First-principles data

* MnAlB [C2/m], biaxially strained by +1.2% in the (001) plane: DFT (r2SCAN) (remark: doubtful: the gap is so narrow that the bands may be crossed or inverted) calculated band gap 0.08 eV
* Sr2Ni4Mg3Zn3 [P2/m]: hybrid DFT (HSE06) calculated band gap 0.00 eV
* Zn₄NiCuGa₂ [P4/mmm]: DFT-PBEsol (remark: without LO-TO splitting) highest zone-center phonon 239 cm-1
* Hf₂CoNiSi₂Ge₂ [Pm], ordered Pm structure with 50% unlike-atom pairs: DFT-PBEsol volume 14.3 Å³/atom
* rocksalt ZrN [Fm3̄m], strained +2.25% in shear between [001] and [110]: hybrid DFT (HSE06) density of states within about 0.2 eV of the Fermi level 0.274 states/eV per atom, mean Fermi velocity 12.11 10⁵ m/s
* ScInBr6 [Fm-3m]: DFT (r2SCAN) calculated smallest direct gap 1.400 eV
* W₂Nb₂C₃ [C2/m]: PBEsol+DMFT calculated band gap 0.00 eV
* HfTi₂Fe₃Ir₃Ga₃ [Imm2]: hybrid DFT (HSE06) calculated smallest direct gap 1.281 eV
* TiCrC [R3m]: DFT (r2SCAN) volume 11.5 Å³/atom
* Ti₃Nb₃Pb₂ [R32]: DFT (r2SCAN) magnetic moment 0.28 μB/atom
* TaNiTe₅ [Cmcm]: rVV10 bulk modulus 36 GPa
* C₁₈H₁₀Cl₂O₂Se₂ [P1̄]: MACE-MPA-0+D3(BJ) (machine-learned potential) formation energy -0.17 eV/atom
* BaAu₂SiS₃Se [P1]: SG4 volume 24.1 Å³/atom
* Sr₃Ga₃Ge₂TaO₁₄ [P321]: SCAN (remark: doubtful: it includes the strain energy of another functional's geometry) formation energy -2.63 eV/atom
* RhFeBi₂O₈ [Cmmm]: DFT (LDA) density of states within about 0.4 eV of the Fermi level 0.531 states/eV per atom, spin polarisation near the Fermi level -6.75 %, largest spin moment on one atom 3.419 μB
* La₆BiSbS₆ [Cm]: hybrid DFT (HSE06) calculated band gap 1.39 eV